According to r²SCAN+rVV10//rev-vdW-DF2, cyclo[CH(SiI3)CHCHCHCH]* → Cp* + SiI3* (* = adsorbed) on Si-terminated tetragonal MoSi2(112) (remark: the same calculation in rev-vdW-DF2 missed its lab check) has an E_TS − E_IS, with the adsorbed reactant as initial state of 1.46 eV and an apparent activation energy relative to the gas-phase reactant of -0.77 eV.

According to r²SCAN+rVV10, the reaction BH2* → BH* + H* (decomposition of an adsorbed fragment; the group's H moves to a surface C atom that is bonded to its site) at two bonded surface atoms (Si-BH2 and bare C) on otherwise H-covered 4H-SiC(11-20) (1.07 nm² cell) (remark: other bonds change too; the surface rearranged as it relaxed) has a bond distance of the new H-C bond in the product state of 1.10 Å.

According to DD-PBE0, nitrogen substituting for oxygen in amorphous indium zinc oxide with In:Zn = 1:3 (remark: a learned potential made the glass; not checked against measurements, and a related check on crystals missed) has a transition energy E(+1/-1), standard deviation over sites of 0.32 eV and a site-to-site spread (1σ) in the (+1/-1) defect level position above E_v of 0.34 eV.

At the ωB97M-V//ωB97X-D3(BJ) level, the reaction BiF4(g) → BiF3(g) + F(g) (remark: not checked against measurements) shows a bond cleavage energy at 0 K of 0.95 eV.

According to DFT (PBEsol), monoclinic (P21/c) HfO2 (clamped to the polar phase's (011) plane at -1% biaxial strain, in its own lowest orientation) (remark: not checked against measurements) has an energy above the polar Pca2_1 film of 0.4 meV per formula unit.

At the r²SCAN-D4/SMD//B3LYP-D4 level, the aqueous cleavage of the Ga-O bond of Ga(OH)2(H2O)-OSn(OH)3 (a cluster model of an oxide of In, Ga, Zn or Sn, such as IGZO or ITO) by acid hydrolysis with H3O⁺ (1 M etchant, +3 explicit H2O, hydrolytic cleavage) (remark: this method missed its lab check; includes the metal's uptake of water; the metal may hold too few waters; forms with a further bridge, which can be much lower, were left out) shows a G_rel of the reactant complex (RC) at 25 °C, with the infinitely separated reactants set to zero of -71.6 kJ/mol, a Gibbs free energy of activation for Ga–O bond cleavage at 25 °C relative to the separated reactants of -24.2 kJ/mol and a ΔG(separated reactants → product complex) at 25 °C of -48.9 kJ/mol.

According to HSE06 on r²SCAN+rVV10 geometries, Pbca-phase Hf0.5Zr0.5O2:W (W on 6.25% of cation sites) with compensating cation vacancies on 3.12% of cation sites (stress-free, Zr15Hf14W2O64 SQS supercell, one configuration) (remark: not checked against measurements) has a computed E_gap (counting any defect levels) of 3.71 eV.

At the RPBE//r²SCAN+rVV10 level, the etch step Cl2(g) → Cl (near the surface, with no covalent bond to it) + Cl (on a further Si), with none of the surface's bonds parted (the first reaction of Cl2 near the Si-Si back bond of (*Si)SiCl3; once the site has reacted with 2 Cl2) on Si0.5Ge0.5(100)-(2×1) surface, each dimer atom capped by one Cl (cell area 1.22 nm²) (remark: r2SCAN+rVV10 missed its lab check on barriers; a higher saddle may lie on the way; a lower path may exist; another bond may react more easily; includes the strain of a crowded layer; one random arrangement of the alloy) shows an intrinsic activation energy (relative to the adsorbed reactant) of 1.72 eV, an E_TS − E_separated reactants of 1.85 eV, a transition-state energy relative to the final state, E_TS − E_FS of 0.15 eV and an overall barrier (largest rise from any state to a later one) of 1.85 eV.

At the r²SCAN-D4/SMD//B3LYP-D4 with 12 explicit outer waters level, the aqueous equilibrium [FeCl(H2O)5]⁺ + Cl⁻ ⇌ [FeCl2(H2O)4] + H2O (remark: the same calculation in ωB97M-V/SMD missed its lab check; the method's mean absolute error on like measurements is 1.9 log units) shows a base-10 logarithm of the binding constant K at 25 °C of 0.6.

According to ωB97M-V//ωB97X-D3(BJ), removal of one neutral PH3 fragment from the free Mo(CO)3(PH3)⁻ ion to leave Mo(CO)3⁻ (remark: not checked against measurements) has a reaction energy for dissociation at 0 K of 1.19 eV.

At the CCSD(T)//ωB97X-D3(BJ) level, the gas-phase dissociative electron attachment e⁻ + YH(vinyl)2 → Y(vinyl)2⁻ + H (remark: not checked against measurements) shows a thermochemical threshold at 0 K of 2.21 eV.

According to HSE06 on r²SCAN geometries, an O atom (bonded to 3 In at 2.07 to 2.09 Å) in amorphous phase of In-Ga-Zn-O with 10:1:1 cation stoichiometry (pristine, quenched model 2) (remark: such values missed their lab check; a learned potential made the glass) has a ¹⁷O C_Q of 5.50 MHz.

According to optB88-vdW//rev-vdW-DF2, the reaction CH3OH* → CH3* + OH* on Ru(0001) precovered with 1.3 (EtCp) per nm² (A = 1.59 nm²) (remark: the same calculation in rev-vdW-DF2 missed its lab check on clean surfaces' barriers; only an estimate, as no saddle converged; the clean surface's cell may differ in width) has a difference in gas-referenced transition-state energy between the covered and clean surfaces (covered − clean) of -0.17 eV.

According to r2SCAN meta-GGA, an O atom (bonded to 1 In and 3 Ga; 3.48 Å from the defect) at interstitial H (charge -1; as a hydroxyl; nearest metals Ga at 2.5 Å, In at 2.6 Å, Ga at 2.7 Å, Ga at 3.0 Å and Ga at 3.1 Å) in indium gallium oxide (amorphous, 1 In per 5 Ga) (remark: not checked against measurements; a learned potential made the glass; metals trap two of the electrons, and in HSE06 such forms are almost never as stable as charge +1; without the cell's charged background, about 0.2 eV higher per unit of positive charge; with the core hole its sign may differ) has an initial-state ΔBE(O 1s) vs. the O mean in the defect-free film of 0.08 eV and an initial-state chemical shift of the O 1s XPS binding energy from the same atom's defect-free value of 0.06 eV.

According to HSE06 on r²SCAN+rVV10 geometries, Hf0.5Zr0.5O2 (polar orthorhombic, No. 29) doped with Sc and Ta on 6.25% and 6.25% of the cation sites respectively (zero stress, single Hf14Zr14Sc2Ta2O64 SQS, homogeneous polarization switching via Pbcm, O ions crossing the cation planes) (remark: not checked against measurements) has a ferroelectric switching barrier of 175.6 meV per formula unit.

According to transition-state theory on HSE06-D3(BJ)//r²SCAN+rVV10, the reaction O-H* + RuO4 → O-RuO3(OH)* at a full inhibitor layer of 2,2,6,6-tetramethyl-3,5-heptanedione (enol) (bound by Hthd + OH* → C11H19O2* + H2O; 1.4 per nm²) on amorphous SiO2 with 4.1 OH per nm² (1.45 nm² cell, gas at 10 Pa) (remark: not checked against measurements; one patch of a glass that a learned potential made; the reference layer relaxed to a lower form; the slab has a lower form; with estimated vibrations) has a decadic logarithm of the rate coefficient in s⁻¹ for reaction out of the adsorbed state at 250 °C of -3.5.